Computed values

Formula  Symmetry  Case  Theory  Work function Φ [eV]  lab value
alpha-boron (0001)  R-3m  12.5 Å film  LDA  4.94  B (phase not stated): work function 4.45 eV (relatively uncertain, thermionic emission)
ordered Hf0.5Ti0.5N (11-20)  P-6m2  4.5 Å film  LDA  3.93  -